Computed values

Compound	Space group	Theory	Rigidity modulus [GPa]	Modulus of elasticity [GPa]
Ta8WRe3Au12	Pm	r²SCAN	47	131